Computed values

TiZn [Cmmm, no. 65] was studied in GGA-PBEsol, where its DOS within ~0.4 eV of EF equals 0.712 states/eV per atom.